DFT results

According to r2SCAN ΔSCF on r2SCAN+rVV10 geometries, a surface W atom (bonded to 10 W, and to C of the adsorbate; level with the adsorbate-free surface's top heavy atom) beside intact adsorbed CF3COOH on bare W(110) surface (adsorption density 0.88 nm⁻²) (remark: its lab check passed, but had no case like this) has a core-level W 4f7/2 binding energy (from the Fermi level, calibrated to one measured line) of 31.07 eV, a core-level W 4f7/2 binding-energy shift (relative to the substrate's own line) of -0.32 eV, an initial-state part of the W 4f7/2 shift (relative to the substrate's own line) of -0.16 eV and a final-state (screening) part of the W 4f7/2 shift (relative to the substrate's own line) of -0.16 eV.